Computed values

When HfPtGe (P6<sub>3</sub>mc) is calculated with r²SCAN+SOC (remark: doubtful: it includes the strain energy of another functional's geometry), the energy relative to the F-43m phase is 128.7 meV per atom.